AgCrTiS4 (P2/m), Ni substituting for Cr, 1 in 4; HSE06; total magnetization of the cell: 10 Bohr magnetons; maximum site-projected spin moment: 2.914 Bohr magnetons
Nb2Mn3Pt (R-3m), neutral Mn-on-Pt antisite, 24-atom cell; r²SCAN (remark: doubtful); total magnetization of the cell: 22.75 Bohr magnetons
MnCa$_{5}$Se$_{6}$ (C2/m, #12), substitutional antimony on the selenium site (Sb$_{\mathrm{Se}}$) (site 2 of 2), 1/18 substitution; r2SCAN+rVV10; total magnetization of the cell: 14 Bohr magnetons; maximum site-projected spin moment: 4.641 Bohr magnetons
manganese aluminum (Pm$\bar{3}$m, #221), substitutional indium on the manganese site (In$_{\mathrm{Mn}}$), 1/16 substitution; HISS (remark: doubtful); total magnetization of the cell: 55.78 Bohr magnetons
perovskite cesium calcium hydride (Pm$\bar{3}$m, #221), neutral hydrogen-site vacancy (V$_{\mathrm{H}}$), 40-atom simulation cell; r²SCAN; total magnetization of the cell: 0.999 Bohr magnetons; maximum site-projected spin moment: 0.049 Bohr magnetons
TiVO3 (R-3), F substituting for O, 1 in 24; r2SCAN+rVV10; total magnetization of the cell: 1 Bohr magnetons; maximum site-projected spin moment: 2.016 Bohr magnetons
X1-gadolinium oxyorthosilicate, substitutional gallium on the silicon site (Ga$_{\mathrm{Si}}$), 1/4 substitution; r²SCAN; total magnetization of the cell: 55 Bohr magnetons; maximum site-projected spin moment: 6.939 Bohr magnetons
fergusonite gadolinium niobate, substitutional platinum on the niobium site (Pt$_{\mathrm{Nb}}$), 1/4 substitution; r²SCAN; total magnetization of the cell: 29 Bohr magnetons; maximum site-projected spin moment: 6.936 Bohr magnetons